Calculated properties

According to r2SCAN+rVV10, the reaction SiH3CH3(g) → SiH2CH3* + H* (dissociative adsorption; SiH2CH3 goes to the Ge atom and H to the Si atom) at the two atoms of one dimer (bare Si and bare Ge) on clean, fully strained Si0.5Ge0.5(001)-2×1, lattice-matched in plane to Si (strain −2.0%) (lateral cell area of 2.36 nm²) (remark: one random arrangement of the alloy) has a Si-Ge internuclear distance across the new bond in the optimized product structure of 2.37 angstrom and a H-Si internuclear distance across the new bond in the optimized product structure of 1.49 angstrom.